DFT results

compound; symmetry; system; method; theoretical band gap [eV]
zinc-blende cobalt mononitride; -; -1% biaxial strain in the (110) plane; v2-sregTM; 0.0
Ni4In3Sn3; P3m1; -; r²SCAN; 0.0
Co4AsP3S4; Cm; -; PBEsol+DMFT; 0.2
Ca4S3; R-3m; -; r2SCAN+SOC; 0.0
Sr6LiMgIn4; C2/m; -0.5% uniaxial strain along [100]; HSE; 0.0
Zr2CoAs2; P6_3/mmc; -; PBEsol+SOC; 0.0
Sn3GeSi8; Cm; -2.25% uniaxial strain along [001]; GGA-PBEsol; 0.0
Ba2OsAs2; I4/mmm; -; EV93; 0.0
YAgAl; P-6m2; -; BLYP; 0.0
Cr2TiTa2C5; R3m; -; GGA-PBEsol; 0.0
GeSb4Se7; P-3m1; +1% uniaxial strain along [1-100]; r2SCAN+rVV10; 0.2
BaMgAu; P4/nmm; -; sX-LDA; 0.0
Mo4Co3Ir; Pmm2; at 4 GPa; SCAN+rVV10; 0.0
CdAlInS2Te2; C2; -; WC; 1.1
CdMoN2; P6_3mc; -1.5% uniaxial strain along [0001], other dimensions held; HSE; 0.0
Zr3SnN; Cmcm; on the lattice of Ti3SnN; GGA-PBEsol; 0.0